Calculations on BaAl2S4 [I422, No. 97] (at T = 300 K) with r²SCAN+rVV10 yield an a-axis lattice thermal conductivity of 2.5 W m-1 K-1, a lattice thermal conductivity along [010] of 2.5 W m-1 K-1 and a c-axis phonon thermal conductivity kph of 9.9 W m-1 K-1.

Calculations on KLaP2S6 [P21/c] (at 300 K) with r2SCAN yield an a-axis lattice thermal conductivity of 0.52 W m-1 K-1, a lattice thermal conductivity along [010] of 1.4 W m-1 K-1 and a c-axis phonon thermal conductivity kph of 1.6 W m-1 K-1.

Calculations on Eu7Cl2F12 [P-6] (at 300 K) with r2SCAN yield an a-axis lattice thermal conductivity of 1.2 W m-1 K-1, a lattice thermal conductivity along [010] of 1.2 W m-1 K-1 and a c-axis phonon thermal conductivity kph of 1.4 W m-1 K-1.

With r2SCAN, we obtain for Cu2GaAlS4 [I-4, No. 82] (at T = 600 K) an a-axis lattice thermal conductivity of 3.6 W m-1 K-1, a lattice thermal conductivity along [010] of 3.6 W m-1 K-1 and a c-axis phonon thermal conductivity kph of 3.5 W m-1 K-1.

When CuInSe2 (I-42d) is measured, the thermal conductivity is 0.086 W/(cm K) (273 K). With r2SCAN, we obtain for chalcopyrite CuInSe2 [I-42d] (at 300 K) a phononic part of the thermal conductivity of 7.7 W m-1 K-1, an isotopically pure κph of 7.7 W m-1 K-1, a lattice thermal conductivity at a crystallite size of 100 nm of 2.8 W m-1 K-1, a phonon thermal diffusivity of 4.7 mm²/s, a ρc_v of 1.62 MJ/(m³ K) and a specific-heat-weighted anharmonic phonon linewidth in percent of frequency of 3.2.

With r²SCAN+U, we obtain for Sr6YFe(BO3)6 [R-3, No. 148] (at T = 300 K) an a-axis lattice thermal conductivity of 1.8 W m-1 K-1, a lattice thermal conductivity along [010] of 1.8 W m-1 K-1 and a c-axis phonon thermal conductivity kph of 2.1 W m-1 K-1.

Calculations on HgBeS2 [I-42d, No. 122] (at T = 600 K) with r2SCAN yield a phononic part of the thermal conductivity of 1.0 W m-1 K-1, an isotopically pure κph of 1.0 W m-1 K-1, a lattice thermal conductivity at a crystallite size of 100 nm of 0.89 W m-1 K-1, a phonon thermal diffusivity of 0.51 mm²/s, a ρc_v of 2.06 MJ/(m³ K) and a specific-heat-weighted anharmonic phonon linewidth in percent of frequency of 7.0.

Calculations on K2Sn2Si2O7 [P-3m1, No. 164] (at T = 300 K) with r2SCAN yield an a-axis lattice thermal conductivity of 4.7 W m-1 K-1, a lattice thermal conductivity along [010] of 4.7 W m-1 K-1 and a c-axis phonon thermal conductivity kph of 1.9 W m-1 K-1.

Calculations on 3R-WSe2 (at T = 600 K) with r²SCAN+rVV10 yield an a-axis lattice thermal conductivity of 27 W m-1 K-1, a lattice thermal conductivity along [010] of 27 W m-1 K-1 and a c-axis phonon thermal conductivity kph of 1.0 W m-1 K-1.

With r2SCAN, we obtain for PdGeF6 [R-3] (at 600 K) an a-axis lattice thermal conductivity of 3.2 W m-1 K-1, a lattice thermal conductivity along [010] of 3.2 W m-1 K-1 and a c-axis phonon thermal conductivity kph of 4.1 W m-1 K-1.

Calculations on Cu2MnGaS4 [I-42m] (at 300 K) with r2SCAN (remark: metallic, and in good metals electrons carry most of the heat; the lattice part leaves out scattering by electrons, so may be too high) yield an a-axis lattice thermal conductivity of 12 W m-1 K-1, a lattice thermal conductivity along [010] of 12 W m-1 K-1 and a c-axis phonon thermal conductivity kph of 12 W m-1 K-1.

With r²SCAN+U, we obtain for ZnMnTi2O6 [R3] (at 300 K) a phononic part of the thermal conductivity of 5.5 W m-1 K-1, an isotopically pure κph of 5.5 W m-1 K-1, a lattice thermal conductivity at a crystallite size of 100 nm of 3.8 W m-1 K-1, a phonon thermal diffusivity of 1.8 mm²/s, a ρc_v of 2.99 MJ/(m³ K) and a specific-heat-weighted anharmonic phonon linewidth in percent of frequency of 3.0.

With r2SCAN, we obtain for SrAlGeF [P4/nmm, No. 129] (at T = 600 K) (remark: metallic, and in good metals electrons carry most of the heat; the lattice part leaves out scattering by electrons, so may be too high) an a-axis lattice thermal conductivity of 3.8 W m-1 K-1, a lattice thermal conductivity along [010] of 3.8 W m-1 K-1 and a c-axis phonon thermal conductivity kph of 1.6 W m-1 K-1.

Calculations on tetragonal LaFeAsO (at T = 300 K) with r2SCAN yield an a-axis lattice thermal conductivity of 14 W m-1 K-1, a lattice thermal conductivity along [010] of 14 W m-1 K-1 and a c-axis phonon thermal conductivity kph of 6.1 W m-1 K-1.

With r2SCAN, we obtain for ZrAs2O7 [C2/c, No. 15] (at T = 600 K) an a-axis lattice thermal conductivity of 2.7 W m-1 K-1, a lattice thermal conductivity along [010] of 2.0 W m-1 K-1 and a c-axis phonon thermal conductivity kph of 2.9 W m-1 K-1.

With r²SCAN+U, we obtain for In2GaVO6 [R3, No. 146] (at T = 300 K) a phononic part of the thermal conductivity of 7.0 W m-1 K-1, an isotopically pure κph of 7.0 W m-1 K-1, a lattice thermal conductivity at a crystallite size of 100 nm of 4.5 W m-1 K-1, a phonon thermal diffusivity of 2.4 mm²/s, a ρc_v of 2.89 MJ/(m³ K) and a specific-heat-weighted anharmonic phonon linewidth in percent of frequency of 2.4.

With r2SCAN, we obtain for Gd3ZnAlS7 [P63] (at 300 K) an a-axis lattice thermal conductivity of 1.2 W m-1 K-1, a lattice thermal conductivity along [010] of 1.2 W m-1 K-1 and a c-axis phonon thermal conductivity kph of 2.1 W m-1 K-1.

With r²SCAN+rVV10, we obtain for SrCaTeSe [R3m, No. 160] (at T = 300 K) a phononic part of the thermal conductivity of 5.6 W m-1 K-1, an isotopically pure κph of 5.8 W m-1 K-1, a lattice thermal conductivity at a crystallite size of 100 nm of 3.9 W m-1 K-1, a phonon thermal diffusivity of 4.3 mm²/s, a ρc_v of 1.29 MJ/(m³ K) and a specific-heat-weighted anharmonic phonon linewidth in percent of frequency of 1.1.

With r2SCAN, we obtain for CuZrTiO5 [P212121, No. 19] (at T = 600 K) an a-axis lattice thermal conductivity of 2.6 W m-1 K-1, a lattice thermal conductivity along [010] of 2.5 W m-1 K-1 and a c-axis phonon thermal conductivity kph of 1.9 W m-1 K-1.

With r²SCAN+rVV10, we obtain for RuBi4I2 [I4/m, No. 87] (at T = 300 K) a phononic part of the thermal conductivity of 0.92 W m-1 K-1, an isotopically pure κph of 0.93 W m-1 K-1, a lattice thermal conductivity at a crystallite size of 100 nm of 0.71 W m-1 K-1, a phonon thermal diffusivity of 0.78 mm²/s, a ρc_v of 1.18 MJ/(m³ K) and a specific-heat-weighted anharmonic phonon linewidth in percent of frequency of 2.7.

With r²SCAN+rVV10, we obtain for AgMgInSe3 [Cm, No. 8] (at T = 300 K) a phononic part of the thermal conductivity of 1.1 W m-1 K-1, an isotopically pure κph of 1.1 W m-1 K-1, a lattice thermal conductivity at a crystallite size of 100 nm of 0.83 W m-1 K-1, a phonon thermal diffusivity of 0.76 mm²/s, a ρc_v of 1.45 MJ/(m³ K) and a specific-heat-weighted anharmonic phonon linewidth in percent of frequency of 4.8.

Calculations on double perovskite Sm2NiMnO6 (at T = 600 K) with r²SCAN+U yield a phononic part of the thermal conductivity of 3.5 W m-1 K-1, an isotopically pure κph of 3.5 W m-1 K-1, a lattice thermal conductivity at a crystallite size of 100 nm of 2.6 W m-1 K-1, a phonon thermal diffusivity of 1.0 mm²/s, a ρc_v of 3.45 MJ/(m³ K) and a specific-heat-weighted anharmonic phonon linewidth in percent of frequency of 4.0.

With r2SCAN, we obtain for SrGe2B2O8 [Pnma, No. 62] (at T = 300 K) a phononic part of the thermal conductivity of 3.1 W m-1 K-1, an isotopically pure κph of 3.1 W m-1 K-1, a lattice thermal conductivity at a crystallite size of 100 nm of 2.3 W m-1 K-1, a phonon thermal diffusivity of 1.4 mm²/s, a ρc_v of 2.20 MJ/(m³ K) and a specific-heat-weighted anharmonic phonon linewidth in percent of frequency of 2.0.

With r²SCAN+U, we obtain for clinopyroxene CaMnSi2O6 (at T = 300 K) an a-axis lattice thermal conductivity of 4.5 W m-1 K-1, a lattice thermal conductivity along [010] of 4.0 W m-1 K-1 and a c-axis phonon thermal conductivity kph of 7.7 W m-1 K-1.